Calculated properties

single gas-phase pair of neutral Lu and Hg atoms, lowest-energy spin-unrestricted solution found; scalar-relativistic r²SCAN; difference between the numbers of majority- and minority-spin electrons at 1 Å 3; difference between the numbers of majority- and minority-spin electrons at 1.1 Å 3; difference between the numbers of majority- and minority-spin electrons at 1.2 Å 3; difference between the numbers of majority- and minority-spin electrons at 1.3 Å 3; difference between the numbers of majority- and minority-spin electrons at 1.4 Å 3; difference between the numbers of majority- and minority-spin electrons at 1.5 Å 3